## NaCl-type MgO–CaO superlattice with (110) orientation, alternating 3 and 1 cation planes, zero stress
DFT (PBEsol) results
remark: not checked against measurements
energy relative to 0.75 rock-salt MgO + 0.25 rock-salt CaO: 172.2 meV per formula unit